Calculated properties

hydroxylated monoclinic HfO2(-111), with 2.3 terminal OH and 2.3 bridging OH per nm², loss peak (mostly the O-H stretch of OH bonded to Hf) in the infrared difference spectrum (after less before, reacting groups only, field normal to the surface, 20 cm-1 line width) of the step O-H* + SiMe3(NMe2) → O-SiMe3* + HNMe2, 1.3 nm² cell
functional: r2SCAN+rVV10
remark: not checked against measurements; the product may have lower forms
loss of infrared intensity per cell, expressed as that of a single line of equal height: 13 km/mol

an isolated pair of neutral Cr and Xe atoms, lowest electronic state found, classical scattering by the repulsive part of the potential, by centre-of-mass energy
functional: scalar-relativistic r2SCAN
remark: not checked against measurements
momentum-transfer cross section at 100 eV: 4.77 Å²
momentum-transfer cross section at 300 eV: 2.90 Å²
momentum-transfer cross section at 1000 eV: 1.50 Å²
momentum-transfer cross section at 3000 eV: 0.782 Å²